Computed values

Task: estimate the RPBE ΔSCF on r2SCAN+rVV10 geometries result for a surface Ru atom (bonded to 6 Al and 4 Ru, and to N of the adsorbate; 0.3 Å above the adsorbate-free surface's top heavy atom; one of 2 alike) beside intact adsorbed Ti(NMe2)4 on bare RuAl (110) substrate (coverage = 1.00/nm2) (remark: its lab check passed, but had no case like this).
Answer: core-level Ru 3d5/2 binding-energy shift (relative to the substrate's own line) 0.31 eV